An O atom (bonded to 1 Hf at 2.01 Å and 2 Zr at 2.18 to 2.20 Å; 2.7 Å from the defect's centre; 1.9 Å into the amorphous Hf0.5Zr0.5O2 from the SiO2/Hf0.5Zr0.5O2 interface nearest the channel's lower face) at an O vacancy (charge 0; 2.8 Å into the amorphous Hf0.5Zr0.5O2 from the SiO2/Hf0.5Zr0.5O2 interface nearest the channel's lower face) in a stack of Hf0.5Zr0.5O2/SiO2/Si(001) was studied in PBEsol ΔSCF on HSE06 geometries (remark: atoms' shifts narrowly missed their lab check; one small model of the interface; a final state kept from drawing electrons into an empty level; includes this model's interface dipole), where its O 1s binding energy shift with respect to the average peak position within the amorphous SiO2 on top of the channel without the defect equals -1.78 eV, its initial-state term of the O 1s binding-energy shift relative to the average line in the amorphous SiO2 on the channel's top face without the defect equals -0.27 eV and its O 1s shift, final-state (screening) part, relative to the mean line inside the defect-free amorphous SiO2 on the upper face of the channel equals -1.51 eV. The etch step (*NH)2(*O)Si(OH) + HF(g) + NH3(g) → (*NH)(*O)SiF(OH) + *NH2 + NH3(g) (HF breaking the Si-N back bond, with NH3 as the proton's relay) on amorphous Si2N2O with NH2, OH and NH surface densities of 1.7, 3.4 and 3.4 nm⁻², respectively (at the Si atom initially bonded to two O (1.62, 1.66 Å) and two N (1.70, 1.73 Å), 1.73 Å bond cleaved, 1.18 nm² surface cell) was studied in RPBE//r2SCAN+rVV10 (remark: not checked against measurements; its edge-sharing tetrahedra may be unusually reactive; one patch of a glass that a learned potential made; one site of one small amorphous model; the surface is metastable, as it has a lower form), where its reaction energy ΔE_r (free reactants → free products) equals -0.56 eV, its final-state energy relative to the separated reactants (products still adsorbed) equals -0.52 eV and its desorption energy of the gas-phase product equals -0.04 eV.